DFT results

## reaction [Cr(NH<sub>3</sub>)(H<sub>2</sub>O)<sub>5</sub>]³⁺ ⇌ [Cr(NH<sub>3</sub>)(OH)(H<sub>2</sub>O)<sub>4</sub>]²⁺ + H⁺ in aqueous solution
r2SCAN-D4/SMD//B3LYP-D4 with no outer waters and a literature proton hydration energy results
remark: the same calculation in ωB97M-V/SMD missed its lab check; the method's mean absolute error on like measurements is 4.0 log units
negative base-10 logarithm of the acid dissociation constant at 25 °C: -3.6